DFT results

- AlH(CH3)Cl adsorbed on Al-terminated Al3Ti(110): RPBE//rev-vdW-DF2 (remark: the same calculation in rev-vdW-DF2 missed its lab check on binding energies; some starts fell apart, so it may be short-lived) harmonic-oscillator adsorption free energy at 10 Pa, 200 °C 0.20 eV, harmonic-oscillator adsorption free energy at 10 Pa, 300 °C 0.47 eV, harmonic-oscillator adsorption free energy at 10 Pa, 400 °C 0.74 eV
- clean NiSi(010) slab (Miller indices referred to the Pnma cell with b shortest), O atom (bonded to 2 Si of the surface) of reacted O3 (split into O (on Si) and 2 × O (on Ni and Si)), at a coverage of 0.89/nm²: PBEsol ΔSCF on r²SCAN+rVV10 geometries (remark: its lab check passed, but had no case like this; the thin slab distorts; the surface is metastable, as it has a lower form; other products may be lower) O 1s core-level binding energy relative to E_F (calibrated against one experimental peak) 530.58 eV
- Si–Si bond scission by NH2O⁻ in water for the silicon model cluster Si(OH)3–SiH3, 3 extra explicit H2O, [etchant] = 1 M, associative pathway: ωB97M-V/SMD//B3LYP-D4 (remark: this method missed its lab check) free energy of the product complex with respect to the isolated reactants at 25 °C -122.8 kJ mol⁻¹
- single interstitial La atom in a-Al2SiO5, cell average, taking the minimum-energy configuration from each cell: HSE06 on r²SCAN geometries (remark: not checked against measurements; a learned potential made the glass; a charge between them is left out, as it didn't stay on the guest) transition level ε(3+/+) measured from the VBM 4.08 eV